Within r2SCAN, the (1 0 -1) facet of LiNiO2 (lithium nickel oxide) in C2/m is found to have a work function φ of 4.59 eV.
β-As2Te3 in R-3m was studied in HSE06, where its calculated direct band gap equals 0.57 eV and its calculated Eg^SOC equals 0.41 eV. Experimentally, As2Te3 (C2/m) has a band gap of 1.0 eV (298 K). Experimentally, As2Te3 (monoclinic, C2/m) has a band gap of 1.0 eV (0 K).